Calculated properties

According to r2SCAN+rVV10, the reaction O-H* + BCl3 + NMe3 → O-BCl2* + NMe3·HCl (first ligand exchange) on α-cristobalite SiO2(101) with a single-silanol surface concentration of 4.9 × 10¹⁴ cm⁻² (calculated in a cell of 1.63 square nanometers) has a slab HOMO energy vs. vacuum before reaction of -8.31 eV and an E_LUMO − E_vac of the slab before reaction of -1.59 eV.
At the r2SCAN+rVV10 level, the reaction P(SiH3)3(g) → P(SiH3)2* + SiH3* (dissociative adsorption) at the two atoms of one dimer (bare Si and bare Si) on 2×1-reconstructed Si(001) with all other surface sites terminated by Cl (calculated in a cell of 2.36 square nanometers) (remark: its k-points omit Γ, so the gap may be too wide) shows a slab HOMO energy vs. vacuum before reaction of -6.06 eV and an E_LUMO − E_vac of the slab before reaction of -4.90 eV.
According to r2SCAN+rVV10, the reaction O-H* + TiCl4 → O-TiCl3* + HCl (first ligand exchange) on hydroxylated m-HfO2(-111) slab carrying 2.3 terminal OH, 2.3 bridging OH and 2.3 H2O per square nanometre (calculated in a cell of 1.31 square nanometers) (remark: other bonds change too) has a top of the slab's occupied states referenced to vacuum after the step once any gaseous product has left of -7.32 eV, an energy of the slab's lowest unoccupied state relative to the vacuum level after reaction and removal of any gas-phase product of -4.10 eV and a Δμ_z per cell (z outward, surface after the step minus surface before, any gaseous product removed) of -0.56 e Å.
At the r2SCAN+rVV10 level, the etch step (*Ge)GeH2Cl + HF(g) + H2O(g) → *GeH + GeH2ClF(g) + H2O(g) (HF breaking the last Ge-Ge back bond, with H2O as the proton's relay) on Ge(111), with one H on each top Ge atom (1.25 nm² cell) (remark: its k-points omit Γ, so the gap may be too wide) shows a slab HOMO energy vs. vacuum before the reaction step of -4.93 eV, a vacuum-aligned LUMO level of the starting slab of -3.44 eV, a top of the slab's occupied states relative to vacuum at the end of the step, with any evolved gas removed of -4.69 eV and a lowest unoccupied energy level of the slab relative to vacuum after the reaction step and removal of any gaseous product of -3.20 eV.
According to r2SCAN+rVV10, the reaction N-SiH2(NEt2)* + NH2 → N-SiH2(NEtCHMe)* + NH3 (hydrogen abstraction by a radical; following N-H* + SiH2(NEt2)2 → N-SiH2(NEt2)* + HNEt2; the grafted Si is bonded to one NH of the surface) on (0001) surface of β-Si3N4 covered with NH2 (6.0 nm⁻²) and NH (6.0 nm⁻²) (calculated in a cell of 1.50 square nanometers) has a top of the slab's occupied states referenced to vacuum after the step once any gaseous product has left of -3.14 eV, an energy of the slab's lowest unoccupied state relative to the vacuum level after reaction and removal of any gas-phase product of -0.94 eV and a Δμ_z per cell (z outward, surface after the step minus surface before, any gaseous product removed) of -0.14 e Å.
At the r2SCAN+rVV10 level, the reaction O-H* + Ta(NMe2)5 → O-Ta(NMe2)4* + HNMe2 (first ligand exchange) on hydroxylated monoclinic ZrO2(-111), with 4.5 bridging OH per nm² (1.33 nm² cell) shows a top of the slab's occupied states referenced to vacuum after the step once any gaseous product has left of -4.46 eV, an energy of the slab's lowest unoccupied state relative to the vacuum level after reaction and removal of any gas-phase product of -1.79 eV and a Δμ_z per cell (z outward, surface after the step minus surface before, any gaseous product removed) of 0.25 e Å.
At the r2SCAN+rVV10 level, the etch step SOCl2(g) → Cl (on 1 Ga) + SOCl (on 1 Ga and 1 N) (SOCl2 breaking its S-Cl bond) on adsorbate-free GaN(10-10) (computational cell spanning 0.99 nm² in the surface plane) shows a slab HOMO energy vs. vacuum before the reaction step of -5.87 eV and a vacuum-aligned LUMO level of the starting slab of -3.95 eV.
At the r2SCAN+rVV10 level, the reaction O-H* + ZrCl4 → O-ZrCl3* + HCl (first ligand exchange) on chlorinated α-Al2O3(0001) with 5.1 terminal Cl and 5.1 bridging OH per nm² (calculated in a cell of 1.37 square nanometers) shows a slab HOMO energy vs. vacuum before reaction of -8.76 eV, an E_LUMO − E_vac of the slab before reaction of -2.81 eV, a top of the slab's occupied states referenced to vacuum after the step once any gaseous product has left of -7.89 eV and an energy of the slab's lowest unoccupied state relative to the vacuum level after reaction and removal of any gas-phase product of -4.46 eV.
According to r2SCAN+rVV10, the reaction F* + H* → HF(g) (recombinative desorption) at two neighbouring top atoms (Si-F and Si-H) on otherwise H-capped (0001) surface of the 4H polytype of SiC (calculated in a cell of 0.98 square nanometers) (remark: its k-points omit Γ, so the gap may be too wide) has a slab HOMO energy vs. vacuum before reaction of -6.36 eV, an E_LUMO − E_vac of the slab before reaction of -3.21 eV, a top of the slab's occupied states referenced to vacuum after the step once any gaseous product has left of -5.28 eV and an energy of the slab's lowest unoccupied state relative to the vacuum level after reaction and removal of any gas-phase product of -3.63 eV.
According to r2SCAN+rVV10, the etch step H2O2(g) → H2O (near the surface, with no covalent bond to it) + O (on a further Ge and its neighbour Si), with the surface's Ge-Si parted (the first reaction of H2O2 near the Si-Si back bond of (*GeH)(*Si)2SiH) on (100)-oriented Si0.5Ge0.5 with a 2×1 surface whose dimer atoms each carry one H (near the site: one Si that starts bonded to Si at 2.35, Ge at 2.38, Ge at 2.40 and Ge at 2.41 Å, 1.22 nm² cell) (remark: its k-points omit Γ, so the gap may be too wide; one random arrangement of the alloy) has a slab HOMO energy vs. vacuum before the reaction step of -5.06 eV and a vacuum-aligned LUMO level of the starting slab of -3.38 eV.